DFT results

Task: estimate the DFT-PBE result for rhombohedral AsF6K (R-3) (under uniaxial strain of -1.5% in the [11-20] direction).
Answer: strain energy per atom 0.283 meV per atom and tension-positive uniaxial stress -0.198 GPa